Computed values

compound & symmetry & theory & ΔE_f [eV atom⁻¹] \\
\hline
La2Al2SiGeO10 & C2 & DFT-PBEsol & -3.02 \\